DFT results

Task: estimate the LDA result for CaAgAs (P6$_{3}$/mmc).
Answer: ρ 5.918 g/cm3, avg. NN distance r$_{NN}$ 2.735 Å, unit-cell edge length a 4.377 Å, unit cell dimension c 7.539 Å and Ca-site bond length averaged over the 12 nearest neighbours 3.152 Å

Task: estimate the r²SCAN result for NbMnFe$_{4}$ (P$\bar{6}$m2).
Answer: density of states within about 0.4 eV of the Fermi energy 0.536 states/eV per atom, spin polarization around the Fermi energy 4.37 % and max. atomic spin moment m$_{s}$ 3.546 μ_B

Q: What does AM05 give for Mg2SnSiO6 (Cm)?
A: The theoretical lowest direct band-gap energy E$_{dir}$ is 2.126 eV.

Task: estimate the LDA result for Hf$_{3}$Nb$_{2}$C$_{5}$ (R$\bar{3}$m) (+0.8% (0001) biaxial strain).
Answer: density of states within about 0.2 eV of the Fermi energy 0.254 states/eV per atom, strain energy per atom 2.692 meV/atom and ⟨σ$_{∥}$⟩ (tension positive) 4.725 GPa

Task: estimate the PBEsol result for NiPbC (F$\bar{4}$3m).
Answer: density of states within about 0.2 eV of the Fermi energy 0.544 states/eV per atom and avg. Fermi velocity v$_{F}$ 5.420 10⁵ m/s

Task: estimate the RPBE result for In2Al2P3As (R3m) (-1.2% biaxial strain in the (0001) plane).
Answer: reciprocal of the direction-averaged inverse hole effective mass 0.243 m_0

Task: estimate the PBEsol result for ordered Si$_{0.5}$Sn$_{0.5}$ (Cm) (-3% uniaxial deformation along [010], cell otherwise fixed).
Answer: theoretical band gap 0.00 eV

Experimentally, BaTiO3 (P4mm) has a formation enthalpy of -394.8 kcal/mol.
Q: What does PBE give for tetragonal perovskite BaTiO$_{3}$?
A: The formation energy per atom is -3.07 eV/atom.

Q: What does MACE-MPA-0 (machine-learned potential) give for ordered Al$_{1.5}$Ga$_{0.5}$O$_{3}$ (R32)?
A: The V/N is 9.0 Å³/atom.

Task: estimate the rSCAN result for ordered Sn$_{0.5}$Ge$_{0.5}$O$_{2}$ (Pmmm).
Answer: theoretical band gap 0.96 eV

Q: What does BLYP give for HfMoTi$_{2}$O$_{8}$ (P422)?
A: The density of states within about 0.4 eV of the Fermi energy is 0.512 states/eV per atom.

Q: What does PBE+D3(BJ) give for ordered AlSe$_{0.5}$S$_{0.5}$ (P$\bar{6}$m2) (in the Ga$_{2}$SeS lattice)?
A: The avg. NN distance r$_{NN}$ is 2.392 Å and the Al-site bond length averaged over the 4 nearest neighbours is 2.432 Å.

Task: estimate the WC result for CdSiSb$_{2}$ (P4/mmm) (remark: doubtful).
Answer: avg. Fermi velocity v$_{F}$ 9.291 10⁵ m/s

Task: estimate the rev-vdW-DF2 result for PbSi$_{3}$C$_{2}$Ge$_{2}$ (P3m1) (at p = 6 GPa).
Answer: V/N 15.6 Å³/atom

Task: estimate the WC result for In4YAl3N8 (Cm).
Answer: theoretical lowest direct band-gap energy E$_{dir}$ 0.852 eV

Task: estimate the MEAM (force field) result for Mn$_{2}$FeNi (P2/m) (-1.6% (001) biaxial strain).
Answer: strain energy per atom 5.490 meV/atom and ⟨σ$_{∥}$⟩ (tension positive) -4.771 GPa